unsupported (011) nanosheet comprising 8 cationic layers of m-HfO2 (P21/c), 1 HF adsorbed on each surface per 37 Å² cell / one-shot HSE06 on r2SCAN+rVV10 orbitals and geometries (remark: not checked against measurements; sensitive to the arrangement of H; the k-mesh can miss a band edge) / ionisation energy (mean of both faces): 8.40 eV / electron affinity referenced to the mean vacuum level of the two surfaces: 2.48 eV / theoretical VBM–CBM gap (counting any surface states): 5.91 eV
a free-standing (101) film of 8 cation layers cut from polar orthorhombic (Pca21) ZrO2, polar axis c, with 1 NH3 taken up on each face per 37 Å² cell / one-shot HSE06 on r2SCAN+rVV10 orbitals and geometries (remark: this method missed its lab check; it may have no barrier to the lower form; sensitive to the arrangement of H; only metastable; the k-mesh can miss a band edge) / ionisation potential from the bulk valence band maximum at the positively polarised face: 6.85 eV / bulk-referenced ionization potential of the negatively polarized surface: 8.12 eV
unsupported (010) nanosheet comprising 6 cationic layers of m-Hf0.5Zr0.5O2 (P21/c), alternating Hf and Zr planes, 1 HCl adsorbed per 27 Å² cell on each surface / HSE06 on r2SCAN+rVV10 geometries (remark: this method missed its lab check; sensitive to the arrangement of H; the k-mesh can miss a band edge) / depth of the bulk valence band maximum below the higher of the two surface vacuum levels: 9.11 eV / depth of the bulk valence band maximum below the lower of the two surface vacuum levels: 9.06 eV